Relaxed structures from a DFT study of interstitial Ni in Al4Sb3As (P-43m)

They can include metastable forms and reference structures, such as a clean host or a free molecule. Learned potentials proposed many of the starting structures, and made any amorphous part.

A periodic cell (Al24As6NiSb18, charge +2, atomic moments summing to 1.5 μB), relaxed in r2SCAN+rVV10 with forces of up to 0.12 eV/Å left:
49
Lattice="-6.0351 -6.0351 6.0351 -6.0351 6.0351 6.0351 -6.0351 0 -12.0703" pbc="T T T"
Sb -9.041 -0.013 -9.033
Al -7.487 1.438 -7.451
Al -10.623 4.583 -7.473
Sb -9.075 -3.028 -5.986
As -6.026 0.005 -6.039
Sb -9.056 3.018 -6.01
Al -10.686 -4.63 -4.623
Al -13.501 -1.417 -4.594
Al -7.457 -1.427 -4.613
Al -10.651 1.431 -4.6
Al -4.598 1.449 -4.598
Sb -12.043 -3.029 -3.011
Ni -9.043 -3.031 -3.029
Sb -6.06 -3.027 -3.023
Sb -15.077 -0.003 -2.994
Sb -9.053 -0.04 -3.016
Sb -3.026 -0.005 -3.041
Sb -12.068 3.02 -3.012
Al -10.646 -1.428 -1.416
Al -4.602 -1.413 -1.435
Al -13.505 1.448 -1.432
Al -7.453 1.431 -1.43
Al -10.633 4.598 -1.442
Sb -9.028 -3.029 -0.046
As -12.078 0.003 0.008
As -6.015 0.019 0.015
Sb -9.047 3.018 -0.02
Al -13.504 -1.439 1.448
Al -7.448 -1.425 1.434
Al -10.615 1.438 1.421
Al -7.476 4.581 1.442
Al -4.573 1.455 1.472
Sb -12.07 -3.016 3.018
Sb -6.034 -3.027 3.02
Sb -9.06 -0.012 3
Sb -15.085 0.057 3.018
Sb -6.034 3.019 3.021
Al -7.498 -4.586 4.582
Al -10.602 -1.464 4.593
Al -4.62 -1.423 4.606
Al -13.45 1.406 4.629
Al -7.495 1.455 4.57
As -6.055 0.019 6.026
Sb -9.072 3.015 6.014
As -6.07 6.009 6.016
Sb -9.033 -3.022 6.06
As -12.031 -0.026 6.058
Al -10.605 1.451 7.494
Al -7.497 4.57 7.481

A periodic cell (Al24As6NiSb18, charge +4), relaxed in r2SCAN+rVV10:
49
Lattice="-6.0351 -6.0351 6.0351 -6.0351 6.0351 6.0351 -6.0351 0 -12.0703" pbc="T T T"
Sb -9.027 -0.01 -9.027
Al -10.626 4.59 -7.47
Al -7.479 1.446 -7.435
Sb -9.09 -3.042 -5.963
As -6.019 0.013 -6.046
Sb -9.06 3.015 -5.993
Al -10.74 -4.653 -4.669
Al -13.48 -1.396 -4.601
Al -7.437 -1.399 -4.635
Al -10.668 1.421 -4.607
Al -4.612 1.457 -4.607
Sb -3.046 -0.014 -3.057
Sb -12.019 -3.041 -3.01
Ni -9.049 -3.037 -3.033
Sb -6.087 -3.039 -3.024
Sb -9.063 -0.076 -3.012
Sb -15.06 -0.012 -2.982
Sb -12.064 3.024 -3.013
Sb -6.037 3.019 -3.016
Al -10.675 -1.402 -1.38
Al -4.622 -1.389 -1.427
Al -7.438 1.42 -1.422
Al -13.494 1.457 -1.426
Al -10.64 4.623 -1.448
Sb -9.016 -3.05 -0.078
As -12.089 0.017 0.021
As -6.014 0.023 0.024
Sb -9.044 3.018 -0.039
Al -7.437 -1.405 1.438
Al -10.62 1.449 1.411
Al -7.466 4.59 1.435
Al -13.498 -1.416 1.456
Al -4.57 1.451 1.469
Sb -6.034 -3.041 3.019
Sb -9.072 -0.011 2.996
Sb -15.083 0.123 3.019
Sb -6.034 3.003 3.018
Al -7.507 -4.6 4.571
Al -10.589 -1.474 4.598
Al -4.636 -1.398 4.6
Al -7.496 1.452 4.573
Al -13.387 1.376 4.675
As -6.059 0.025 6.018
Sb -9.094 3.006 5.999
As -6.101 5.98 5.991
Sb -9.01 -3.035 6.071
As -11.988 -0.055 6.084
Al -10.591 1.443 7.506
Al -7.504 4.564 7.475

A periodic cell (Al24As6NiSb18), relaxed in r2SCAN+rVV10:
49
Lattice="-6.0351 -6.0351 6.0351 -6.0351 6.0351 6.0351 -6.0351 0 -12.0703" pbc="T T T"
Sb -9.057 -0.018 -9.045
Al -7.468 1.443 -7.503
Sb -9.056 2.992 -6.055
Sb -9.021 -2.94 -6.05
As -6.025 0.025 -6.032
Al -10.556 -4.634 -4.635
Al -7.461 -1.404 -4.567
Al -10.618 1.436 -4.597
Al -4.583 1.466 -4.582
Sb -12.039 -3.062 -3.069
Sb -6.044 -3.014 -3.015
Sb -9.063 0.009 -2.995
Sb -3.022 -0.003 -3.023
Sb -12.084 3.003 -3.035
Al -10.658 -1.468 -1.47
Al -13.533 1.433 -1.472
Al -16.647 -1.435 -1.434
Al -4.594 -1.441 -1.444
Al -7.48 1.464 -1.439
Al -10.67 4.56 -1.44
Sb -9.063 -2.987 0.009
As -12.042 0.028 0.019
As -6.033 0.014 0.004
As -0.007 0 -0.003
Sb -9.048 3.04 0.003
Ni -14.216 0.796 0.811
Al -13.537 -1.472 1.428
Al -7.481 -1.429 1.447
Al -1.453 -1.446 1.439
Al -4.587 1.45 1.458
Al -10.601 1.47 1.466
Al -7.472 4.595 1.453
Sb -12.075 -3.001 3.016
Sb -6.054 -3.045 2.997
Sb -9.042 0.007 3.033
Sb -6.028 3.025 3.026
Sb -15.066 -0.018 3.099
Al -7.493 -4.599 4.59
Al -4.635 -1.463 4.56
Al -10.625 -1.44 4.591
Al -13.503 1.472 4.627
Al -7.47 1.455 4.596
Sb -9.06 -3.024 6.028
As -12.062 0.006 6.045
As -6.035 -0.008 6.036
Sb -9.053 3.02 6.03
Al -7.472 -1.472 7.468
Al -10.609 1.44 7.474
Sb -9.049 -0.022 9.029

A periodic cell (Al24As6NiSb18, charge -2), relaxed in r2SCAN+rVV10:
49
Lattice="-6.0351 -6.0351 6.0351 -6.0351 6.0351 6.0351 -6.0351 0 -12.0703" pbc="T T T"
Al -7.469 1.389 -7.554
As -6.007 0.018 -6.053
Sb -9.101 2.838 -6.089
Sb -8.998 -2.917 -6.006
Al -10.588 -4.68 -4.676
Al -7.464 -1.363 -4.564
Al -10.677 1.383 -4.581
Al -4.594 1.461 -4.583
Sb -12.033 -3.051 -3.062
Sb -3.025 -0.036 -3.066
Sb -6.046 -3.008 -3.015
Sb -9.082 0.007 -2.97
Sb -12.092 2.997 -3
Al -13.64 1.371 -1.505
Al -10.697 -1.435 -1.426
Al -4.584 -1.444 -1.45
Al -7.482 1.466 -1.446
Al -10.622 4.573 -1.449
Al -15.908 -0.719 -0.718
Sb -9.076 -2.984 0.017
As -12.084 0.045 0.044
As -6.049 -0.004 -0.005
As -0.11 0.001 -0.003
Sb -9.033 3.03 0.018
Ni -14.488 0.582 0.584
Al -13.676 -1.505 1.357
Al -7.491 -1.44 1.458
Al -10.604 1.458 1.452
Al -4.669 1.48 1.482
Al -7.402 4.494 1.507
Sb -12.11 -2.987 2.983
Sb -6.03 -3.043 3.004
Sb -9.041 0.02 3.031
Sb -3.036 -0.042 2.961
Sb -15.062 0.02 3.115
Sb -5.833 3.147 3.149
Al -7.525 -4.615 4.543
Al -7.401 1.504 4.496
Al -4.583 -1.455 4.582
Al -10.638 -1.444 4.568
Al -13.513 1.474 4.639
Sb -9.097 -3.068 5.985
As -12.089 -0.015 6.036
As -6.067 -0.035 6.008
Sb -9.05 2.984 5.987
Al -7.481 -1.525 7.414
Al -10.633 1.433 7.427
Al -7.5 4.539 7.46
Sb -9.067 -0.063 8.896

A periodic cell (Al24As6NiSb18, charge -1, atomic moments summing to 0.4 μB), relaxed in r2SCAN+rVV10:
49
Lattice="-6.0351 -6.0351 6.0351 -6.0351 6.0351 6.0351 -6.0351 0 -12.0703" pbc="T T T"
Al -7.474 1.399 -7.545
Sb -9.03 -2.961 -6.044
As -6.03 0.002 -6.048
Sb -9.062 2.876 -6.05
Al -10.626 -4.634 -4.633
Al -7.475 -1.417 -4.573
Al -10.67 1.39 -4.592
Al -4.589 1.439 -4.588
Sb -3.017 -0.039 -3.061
Sb -12.049 -3.029 -3.039
Sb -6.039 -3.01 -3.012
Sb -9.079 -0.004 -2.996
Sb -12.065 3.02 -3.024
Al -13.579 1.419 -1.537
Al -7.486 1.451 -1.452
Al -10.674 -1.445 -1.434
Al -4.583 -1.434 -1.444
Al -10.625 4.564 -1.434
Al -15.996 -0.777 -0.776
Sb -9.077 -3.009 0.002
As -12.103 0.024 0.021
As -6.049 0.001 -0.001
As -0.108 0.034 0.024
Sb -9.033 3.017 0.017
Ni -14.495 0.561 0.577
Al -13.587 -1.544 1.42
Al -7.498 -1.445 1.439
Al -10.622 1.454 1.449
Al -4.672 1.489 1.492
Al -7.4 4.495 1.512
Sb -12.058 -3.011 3.02
Sb -6.047 -3.038 2.993
Sb -9.038 0.02 3.015
Sb -3.045 -0.029 2.98
Sb -15.077 -0.009 3.074
Sb -5.822 3.168 3.165
Al -7.528 -4.598 4.543
Al -7.404 1.515 4.49
Al -4.614 -1.456 4.564
Al -10.612 -1.429 4.585
Al -13.512 1.459 4.608
Sb -9.09 -3.058 6.008
As -12.094 -0.018 6.031
As -6.071 -0.025 6.003
Sb -9.05 2.989 5.988
Al -7.483 -1.509 7.427
Al -10.644 1.445 7.427
Al -7.513 4.551 7.468
Sb -9.053 -0.018 8.923

A periodic cell (Al24As6NiSb18, charge +1, atomic moments summing to 0.9 μB), relaxed in r2SCAN+rVV10:
49
Lattice="-6.0351 -6.0351 6.0351 -6.0351 6.0351 6.0351 -6.0351 0 -12.0703" pbc="T T T"
Sb -9.056 -0.02 -9.033
Al -10.648 -1.436 -7.454
Al -7.506 1.433 -7.454
Al -10.625 4.586 -7.469
Sb -9.067 -3.026 -5.978
As -6.044 -0.007 -6.03
Sb -9.063 3.019 -6.009
Al -10.674 -4.588 -4.575
Al -7.453 -1.462 -4.573
Al -10.646 1.431 -4.59
Al -4.595 1.445 -4.608
Al -13.52 4.579 -4.583
Sb -12.101 -3.023 -3.005
Ni -9.042 -3.027 -3.025
Sb -15.091 0.009 -2.996
Sb -9.051 -0.038 -3.017
Sb -3.011 0.009 -3.037
Sb -12.069 3.016 -3.005
Sb -6.035 3.016 -3.027
Al -10.646 -1.461 -1.458
Al -4.571 -1.426 -1.442
Al -13.506 1.443 -1.422
Al -7.458 1.43 -1.44
Al -10.629 4.599 -1.438
Sb -9.035 -3.025 -0.053
As -12.058 -0.008 0
As -6.011 0.009 0.003
As -0.013 -0.003 0.003
Sb -9.041 3.019 -0.021
Al -13.508 -1.436 1.443
Al -7.453 -1.438 1.424
Al -10.596 1.432 1.424
Al -7.476 4.585 1.438
Al -4.579 1.451 1.467
Sb -6.034 -3.021 3.021
Sb -15.087 0.045 3.017
Sb -9.046 -0.021 3.002
Sb -12.038 3.011 3.01
Sb -6.034 3.024 3.02
Al -7.486 -4.582 4.59
Al -10.617 -1.456 4.588
Al -13.465 1.445 4.58
Al -7.489 1.451 4.573
Sb -9.052 -3.019 6.045
As -12.055 -0.003 6.036
As -6.059 0.01 6.037
Sb -9.052 3.016 6.03
Al -7.496 -1.427 7.483
Al -10.617 1.454 7.485

A periodic cell (Al24As6NiSb18, charge +1, atomic moments summing to 2 μB), relaxed in r2SCAN+rVV10:
49
Lattice="-6.0351 -6.0351 6.0351 -6.0351 6.0351 6.0351 -6.0351 0 -12.0703" pbc="T T T"
Sb -9.033 -0.012 -9.038
Al -7.469 1.464 -7.483
As -6.005 0.048 -6.066
Sb -9.082 -3.013 -5.984
Sb -9.039 3.021 -6.016
Al -10.693 -4.654 -4.649
Al -13.489 -1.421 -4.588
Al -7.443 -1.4 -4.638
Al -10.637 1.443 -4.596
Al -4.583 1.471 -4.608
Sb -12.01 -3.016 -3.022
Ni -9.049 -3.02 -3.018
Sb -6.092 -3.014 -3.011
Sb -15.068 -0.006 -2.99
Sb -9.053 -0.03 -3.015
Sb -3.035 -0.006 -3.043
Sb -12.073 3.023 -3.014
Al -10.628 4.604 -1.454
Al -10.659 -1.401 -1.393
Al -4.613 -1.42 -1.442
Al -7.467 1.443 -1.434
Al -13.519 1.47 -1.424
Sb -9.021 -3.013 -0.047
As -12.098 0.047 0.035
As -6.015 0.024 0.012
Sb -9.063 3.021 -0.014
Al -7.451 -1.421 1.44
Al -13.509 -1.431 1.458
Al -4.564 1.448 1.467
Al -10.633 1.463 1.452
Al -7.481 4.557 1.461
Sb -12.066 -3.014 3.019
Sb -6.035 -3.028 3.02
Sb -9.068 -0.013 3.007
Sb -15.087 0.057 3.019
Sb -6.035 2.995 3.021
Al -7.493 -4.614 4.572
Al -10.585 -1.485 4.607
Al -4.616 -1.42 4.599
Al -7.505 1.449 4.574
Al -4.584 4.556 4.577
Al -13.444 1.382 4.652
As -6.053 0.024 6.027
Sb -9.098 3 6.016
As -6.081 5.961 5.987
Sb -9.006 -3.036 6.06
As -12.02 -0.073 6.085
Al -10.611 1.422 7.505
Al -7.516 4.551 7.467

A periodic cell (Al24As6NiSb18, charge +3, atomic moments summing to 1 μB), relaxed in r2SCAN+rVV10:
49
Lattice="-6.0351 -6.0351 6.0351 -6.0351 6.0351 6.0351 -6.0351 0 -12.0703" pbc="T T T"
Sb -9.041 -0.013 -9.032
Al -7.493 1.44 -7.457
Al -10.617 4.579 -7.48
Sb -9.084 -3.038 -5.975
As -6.024 0.007 -6.05
Sb -9.051 3.015 -6.012
Al -10.702 -4.657 -4.631
Al -13.501 -1.399 -4.59
Al -7.451 -1.397 -4.615
Al -10.65 1.439 -4.606
Al -4.601 1.445 -4.604
Sb -12.04 -3.032 -3.013
Ni -9.047 -3.028 -3.022
Sb -6.063 -3.028 -3.02
Sb -15.079 0.001 -2.992
Sb -9.054 -0.02 -3.014
Sb -3.023 0 -3.04
Sb -12.072 3.012 -3.015
Sb -6.032 3.012 -3.016
Al -10.654 -1.4 -1.413
Al -4.599 -1.399 -1.438
Al -13.503 1.446 -1.426
Al -7.453 1.438 -1.425
Al -10.631 4.596 -1.443
Sb -9.02 -3.039 -0.057
As -12.079 0.006 0.019
As -6.011 0.022 0.011
Sb -9.051 3.013 -0.019
Al -1.472 -1.46 1.44
Al -13.507 -1.439 1.449
Al -7.439 -1.402 1.436
Al -10.61 1.441 1.427
Al -7.484 4.58 1.446
Al -4.573 1.456 1.468
Sb -6.034 -3.033 3.02
Sb -15.086 0.045 3.02
Sb -9.061 -0.012 3
Sb -6.033 3.008 3.019
Al -7.496 -4.591 4.582
Al -10.592 -1.461 4.599
Al -4.629 -1.401 4.605
Al -13.434 1.381 4.635
Al -7.495 1.457 4.571
As -6.058 0.023 6.028
Sb -9.084 3.005 6.01
As -6.075 5.991 6.005
Sb -9.019 -3.03 6.064
As -12.026 -0.044 6.067
Al -10.606 1.445 7.494

A periodic cell (Al24As6NiSb18, charge +1, atomic moments summing to 0.7 μB), relaxed in r2SCAN+rVV10 with forces of up to 0.22 eV/Å left:
49
Lattice="-6.0351 -6.0351 6.0351 -6.0351 6.0351 6.0351 -6.0351 0 -12.0703" pbc="T T T"
Sb -9.035 -0.044 -9.013
Al -7.496 1.468 -7.463
Al -10.623 4.591 -7.469
Al -10.642 -1.455 -7.449
Sb -9.063 -3.021 -6.027
As -12.08 -0.007 -6.012
As -6.028 0.032 -6.032
Sb -9.061 3.037 -6.011
As -12.058 6.03 -6.007
Al -10.626 -4.574 -4.566
Al -7.515 -1.406 -4.627
Al -10.638 1.459 -4.583
Al -13.492 4.577 -4.571
Al -4.602 1.413 -4.52
Sb -6.061 -3.011 -3.087
Sb -12.101 -3.013 -3.019
Sb -15.088 0.003 -2.999
Sb -9.068 0.001 -3.021
Sb -3.005 -0.036 -3.002
Sb -12.05 3.031 -2.989
Al -10.684 -1.406 -1.472
Al -7.517 1.472 -1.472
Al -4.547 -1.467 -1.391
Al -13.522 1.467 -1.443
Al -10.615 4.62 -1.428
Ni -6.884 -2.148 -0.83
Sb -9.145 -3.019 -0.028
As -12.089 0.027 0.018
As -6.061 0.029 -0.026
Sb -9.059 3.034 0.012
Al -10.58 1.41 1.441
Al -7.447 -1.455 1.49
Al -13.523 -1.42 1.461
Al -4.551 1.411 1.507
Al -7.461 4.559 1.462
Sb -12.079 -2.999 3.021
Sb -9.057 -0.035 3.035
Sb -6.029 2.991 3.035
Sb -6.034 -3.041 3.053
Sb -15.06 0.054 3.057
Al -7.482 -4.612 4.627
Al -10.631 -1.47 4.619
Al -7.468 1.423 4.601
Al -13.449 1.453 4.673
Sb -9.067 -3.047 6.049
As -12.039 -0.02 6.08
Sb -9.022 2.994 6.062
Al -7.509 -1.446 7.486
Al -10.616 1.457 7.505

A periodic cell (Al24As6NiSb18, charge +1, atomic moments summing to 0.9 μB), relaxed in r2SCAN+rVV10 with forces of up to 0.15 eV/Å left:
49
Lattice="-6.0351 -6.0351 6.0351 -6.0351 6.0351 6.0351 -6.0351 0 -12.0703" pbc="T T T"
Al -7.507 1.419 -7.475
Sb -9.097 -3.04 -6.011
As -6.053 -0.022 -6.044
Sb -9.099 2.97 -5.983
Al -10.67 -4.634 -4.587
Al -7.504 -1.453 -4.604
Al -10.736 1.395 -4.606
Al -4.557 1.406 -4.634
Sb -3.016 -0.053 -3.059
Sb -12.098 -3.041 -3.011
Sb -9.096 0.016 -3.026
Sb -12.147 2.981 -3.021
Ni -9.192 2.839 -2.895
Al -4.593 -1.483 -1.476
Al -7.432 1.432 -1.494
Al -10.688 4.554 -1.464
Al -10.658 -1.465 -1.442
Al -13.581 1.408 -1.426
Sb -9.065 2.975 -0.065
Sb -9.048 -3.042 -0.047
As -12.116 -0.037 -0.009
As -6.04 -0.032 -0.031
As -0.041 -0.022 -0.007
Al -7.491 -1.477 1.415
Al -1.497 -1.449 1.433
Al -10.661 1.407 1.409
Al -4.603 1.422 1.428
Al -7.463 4.567 1.395
Al -13.513 -1.503 1.461
Sb -12.014 -3.045 2.986
Sb -6.056 -3.04 2.998
Sb -15.105 -0.066 3.015
Sb -9.062 -0.015 2.969
Sb -3.052 -0.016 3.028
Sb -12.089 2.998 2.982
Sb -6.05 2.986 2.998
Al -7.502 -4.617 4.552
Al -10.6 -1.453 4.572
Al -4.618 -1.482 4.582
Al -13.506 1.409 4.564
Al -7.518 1.433 4.558
Al -4.633 4.564 4.603
Sb -9.067 -3.056 6.011
As -12.059 -0.021 6.006
As -6.098 -0.045 6.008
Sb -9.076 2.989 6.028
Al -7.522 -1.489 7.48
Al -10.637 1.42 7.483
Sb -9.087 -0.044 9.061

A periodic cell (Al24As6NiSb18), relaxed in r2SCAN+rVV10 with forces of up to 0.12 eV/Å left:
49
Lattice="-6.0351 -6.0351 6.0351 -6.0351 6.0351 6.0351 -6.0351 0 -12.0703" pbc="T T T"
Al -7.485 1.436 -7.488
Sb -9.045 -3.034 -6.061
As -6.065 -0.043 -6.043
Sb -9.06 2.994 -6.039
Al -10.616 -4.589 -4.603
Al -7.497 -1.495 -4.565
Al -10.648 1.403 -4.634
Al -4.62 1.4 -4.624
Al -13.486 4.583 -4.597
Sb -12.087 -3.035 -3.045
Sb -2.997 0.018 -3.04
Sb -9.031 0.059 -3.004
Sb -12.047 2.995 -3.034
Ni -8.335 -2.337 -2.333
Al -10.585 -1.494 -1.512
Al -13.507 1.43 -1.473
Al -10.614 4.573 -1.456
Al -4.533 -1.424 -1.437
Al -7.438 1.483 -1.429
As -12.061 -0.053 -0.061
As -6.013 -0.001 -0.015
Sb -9.047 3.019 0.007
Sb -9.048 -3.013 0.051
Al -13.514 -1.461 1.422
Al -7.452 -1.429 1.447
Al -10.635 1.391 1.381
Al -4.571 1.448 1.429
Al -7.467 4.604 1.425
Sb -12.047 -3.013 2.988
Sb -6.015 -3.02 2.997
Sb -15.087 -0.016 2.995
Sb -9.045 0.015 2.997
Sb -3.002 -0.007 2.994
Sb -11.983 3.02 2.998
Sb -6.019 3.026 2.991
Al -13.537 1.479 4.539
Al -7.463 -4.579 4.572
Al -4.566 -1.459 4.563
Al -10.619 -1.429 4.563
Al -7.471 1.464 4.563
Sb -9.055 -3.017 6
As -12.084 0.028 5.99
As -6.045 -0.027 5.991
Sb -9.029 3.016 6.039
Al -7.49 -1.46 7.454
Al -10.621 1.44 7.454
Sb -9.053 -0.012 9.028
Al -10.614 -1.454 10.615
As -12.061 -0.001 12.052

A periodic cell (Al24As6NiSb18, charge -1, atomic moments summing to 0.3 μB), relaxed in r2SCAN+rVV10:
49
Lattice="-6.0351 -6.0351 6.0351 -6.0351 6.0351 6.0351 -6.0351 0 -12.0703" pbc="T T T"
Al -7.47 1.384 -7.555
As -6.033 -0.017 -6.066
Sb -9.037 -2.999 -6.05
Sb -9.038 2.867 -6.042
Al -10.632 -4.688 -4.693
Al -7.491 -1.429 -4.594
Al -10.658 1.375 -4.6
Al -4.607 1.436 -4.611
Sb -12.044 -3.064 -3.075
Sb -3.05 -0.035 -3.068
Sb -6.05 -3.013 -3.024
Sb -9.077 -0.018 -2.996
Sb -12.065 3.01 -3.041
Al -10.688 -1.462 -1.454
Al -13.572 1.421 -1.538
Al -7.491 1.448 -1.453
Al -10.614 4.567 -1.461
Al -4.605 -1.436 -1.447
Al -16.313 -1.102 -1.105
Sb -9.082 -3.012 -0.009
As -12.115 0.01 0.001
As -6.054 0.011 0.014
As -0.146 0.01 -0.008
Sb -9.038 3.014 0.014
Ni -14.576 0.439 0.442
Al -13.581 -1.532 1.411
Al -7.507 -1.453 1.44
Al -10.639 1.445 1.433
Al -4.649 1.491 1.497
Al -7.428 4.522 1.501
Sb -12.068 -3.018 3.008
Sb -6.06 -3.048 2.995
Sb -15.084 -0.009 3.027
Sb -9.047 0.023 3.011
Sb -3.055 -0.038 2.984
Sb -5.864 3.163 3.168
Al -7.564 -4.598 4.536
Al -7.428 1.498 4.525
Al -4.61 -1.477 4.57
Al -10.631 -1.43 4.575
Al -13.537 1.455 4.581
Sb -9.105 -3.043 6.007
As -12.116 -0.019 6.017
As -6.066 -0.033 5.999
Sb -9.077 2.987 5.989
Al -7.482 -1.511 7.425
Al -10.667 1.435 7.417
Al -7.535 4.542 7.465
Sb -9.041 0.001 8.909

A periodic cell (Al24As6NiSb18, charge -1, atomic moments summing to 0.2 μB), relaxed in r2SCAN+rVV10 with forces of up to 0.11 eV/Å left:
49
Lattice="-6.0351 -6.0351 6.0351 -6.0351 6.0351 6.0351 -6.0351 0 -12.0703" pbc="T T T"
Al -7.498 1.448 -7.515
Sb -9.07 -3.017 -6.086
As -6.057 0.007 -6.062
Sb -9.043 3.039 -6.076
Al -10.64 1.473 -4.654
Al -10.632 -4.586 -4.638
Al -7.465 -1.481 -4.632
Al -4.611 1.406 -4.585
Sb -9.082 -0.019 -3.123
Sb -3.004 -0.037 -3.052
Sb -12.072 -3.027 -3.047
Sb -12.066 3.015 -3.042
Sb -6.084 2.961 -3.002
Al -10.587 -1.491 -1.464
Al -4.579 -1.469 -1.479
Al -13.543 1.446 -1.499
Al -10.642 4.642 -1.495
Al -7.539 1.358 -1.418
Ni -9.765 0.621 -0.659
As -12.078 0.016 -0.067
Sb -9.063 -3.089 -0.02
As -5.994 -0.019 -0.027
Sb -9.103 3.073 -0.04
Al -7.548 -1.4 1.342
Al -13.464 -1.462 1.41
Al -4.564 1.427 1.427
Al -7.46 4.557 1.413
Al -10.603 1.418 1.454
Sb -6.088 -2.995 2.943
Sb -15.078 -0.011 2.941
Sb -9.054 -0.026 3.027
Sb -3.014 -0.029 2.997
Sb -12.08 2.995 2.999
Sb -6.027 2.984 2.991
Al -7.476 -4.587 4.543
Al -4.62 -1.47 4.543
Al -10.637 -1.488 4.564
Al -13.524 1.394 4.561
Al -7.48 1.437 4.578
Sb -9.047 -3.042 6.008
As -12.065 -0.028 6.001
As -6.04 -0.007 6.003
Sb -9.056 2.999 6.012
Al -7.477 -1.468 7.443
Al -7.476 4.567 7.445
Al -10.65 1.453 7.455
Sb -9.067 -0.009 8.995
Al -10.625 -1.452 10.585
As -12.077 -0.004 12.029

A periodic cell (Al24As6NiSb18, charge +2, atomic moments summing to 1.5 μB), relaxed in r2SCAN+rVV10 with forces of up to 0.27 eV/Å left:
49
Lattice="-6.0351 -6.0351 6.0351 -6.0351 6.0351 6.0351 -6.0351 0 -12.0703" pbc="T T T"
Al -7.433 1.351 -7.462
Sb -9.066 -3.06 -6.063
Sb -9.043 2.975 -6.106
As -6.006 -0.06 -6.022
Al -10.637 -4.622 -4.613
Al -7.492 -1.491 -4.608
Al -10.633 1.413 -4.607
Al -4.583 1.427 -4.594
Sb -12.121 -3.048 -3.031
Sb -9.062 -0.035 -3.05
Sb -3.028 -0.029 -3.014
Sb -12.085 2.975 -3.036
Sb -6.058 2.98 -3.039
Al -4.6 -1.487 -1.462
Al -10.65 -1.44 -1.456
Al -7.505 1.421 -1.462
Al -10.621 4.531 -1.456
Al -13.505 1.395 -1.441
Sb -9.088 -3.047 -0.045
As -6.069 -0.054 -0.029
As -12.064 -0.013 0.002
As -0.034 -0.024 0.008
Sb -9.049 2.983 0.008
Al -13.51 -1.451 1.418
Al -7.514 -1.495 1.42
Al -4.636 1.371 1.414
Al -7.492 4.597 1.413
Al -10.621 1.429 1.46
Sb -6.06 -3.056 3.001
Sb -15.123 -0.048 2.987
Sb -9.054 -0.047 3.012
Sb -3.029 -0.017 3.014
Sb -12.086 2.99 3.004
Sb -6.028 2.996 2.998
Al -13.557 1.428 4.54
Al -7.493 -4.626 4.583
Al -4.613 -1.502 4.573
Al -10.683 -1.447 4.572
Al -7.496 1.397 4.588
Al -4.639 4.596 4.613
As -12.114 -0.007 5.998
As -6.019 -0.022 5.999
Sb -9.065 2.978 6.026
Sb -9.093 -3.036 6.052
Al -7.458 -1.44 7.421
Al -10.675 1.408 7.437
Al -7.491 4.541 7.464
Ni -9.184 -2.915 8.967
Sb -9.076 -0.055 9.021

A periodic cell (Al24As6NiSb18, charge +1, atomic moments summing to 0.7 μB), relaxed in r2SCAN+rVV10:
49
Lattice="-6.0351 -6.0351 6.0351 -6.0351 6.0351 6.0351 -6.0351 0 -12.0703" pbc="T T T"
Sb -9.018 -0.002 -9.08
Al -10.588 -1.443 -7.514
Al -7.458 1.437 -7.505
Sb -9.055 -3.065 -6.083
As -6.017 -0.033 -6.06
Sb -9.034 3.001 -6.067
As -12.011 -0.004 -6.042
Al -7.525 -1.463 -4.67
Al -10.622 -4.609 -4.609
Al -13.481 -1.441 -4.619
Al -10.578 1.443 -4.598
Al -4.585 1.416 -4.612
Al -13.479 4.591 -4.607
Sb -2.982 0.004 -3.057
Sb -6.044 2.986 -3.059
Sb -12.06 -3.03 -3.049
Sb -6.029 -2.948 -3.014
Sb -9.026 -0.027 -3.037
Sb -12.05 2.998 -3.047
Al -10.616 -1.463 -1.488
Al -16.624 -1.45 -1.469
Al -13.499 1.429 -1.492
Al -7.465 1.415 -1.47
Al -10.614 4.543 -1.457
Al -4.52 -1.425 -1.448
Sb -9.061 -3.036 -0.029
As -12.079 -0.031 -0.044
As -5.992 0.011 -0.023
Sb -9.058 2.946 -0.001
Al -13.515 -1.464 1.416
Al -7.434 -1.492 1.354
Al -10.704 1.407 1.436
Al -4.545 1.452 1.425
Al -7.5 4.544 1.41
Sb -6.013 -3.004 2.991
Sb -15.091 -0.037 2.991
Sb -8.919 0.003 3.017
Sb -5.992 3.03 2.974
Ni -11.143 0.781 3.834
Al -7.442 -4.596 4.548
Al -13.548 1.431 4.538
Al -10.647 -1.528 4.571
Al -7.386 1.477 4.615
Sb -9.001 -3.016 5.996
As -12.029 0.017 6.019
Sb -9.009 3.018 6.018
Al -10.574 1.469 7.476
Sb -9.03 -0.016 9.017
As -12.047 -0.01 12.034

A periodic cell (Al24As6NiSb18, charge +1, atomic moments summing to 0.8 μB), relaxed in r2SCAN+rVV10 with forces of up to 0.18 eV/Å left:
49
Lattice="-6.0351 -6.0351 6.0351 -6.0351 6.0351 6.0351 -6.0351 0 -12.0703" pbc="T T T"
Sb -8.912 0.021 -9.062
Al -7.381 1.49 -7.456
Sb -9.006 -2.996 -6.078
Sb -9.015 3.031 -6.058
As -12.026 0.032 -6.035
As -5.977 0.01 -6.037
Al -10.579 -4.564 -4.613
Al -7.451 -1.427 -4.616
Al -10.57 1.484 -4.581
Al -4.549 1.462 -4.594
Sb -12.025 -2.988 -3.059
Sb -9.024 0.001 -3.04
Sb -2.995 -0.002 -3.03
Sb -12.049 3.049 -3.04
Al -16.595 -1.407 -1.457
Al -10.591 -1.432 -1.466
Al -4.579 -1.447 -1.484
Al -7.457 1.445 -1.477
Al -13.476 1.456 -1.479
Al -10.59 4.609 -1.475
Sb -9.037 -3.021 -0.03
As -18.063 0.026 -0.023
As -12.047 0.006 -0.031
As -6.037 -0.018 -0.029
Sb -9.055 2.99 -0.043
Al -7.485 -1.452 1.417
Al -13.485 -1.43 1.428
Al -10.619 1.443 1.433
Al -4.66 1.427 1.446
Al -7.535 4.603 1.366
Sb -12.056 -3.02 2.993
Sb -6.042 -3.029 2.976
Sb -15.058 0.014 2.988
Sb -9.055 -0.024 2.996
Sb -12.06 3.023 2.988
Sb -6.035 3.102 3.014
Ni -5.048 0.839 3.917
Al -7.504 1.435 4.54
Al -7.461 -4.599 4.568
Al -10.618 -1.474 4.579
Al -4.615 -1.502 4.565
Al -13.496 1.452 4.564
Sb -9.058 -3.067 6.032
As -12.055 -0.012 6.012
Sb -9.058 3.011 6.001
Al -7.431 4.553 7.384
Al -7.505 -1.476 7.452
Al -10.619 1.437 7.459
Sb -9.016 0.027 9.015
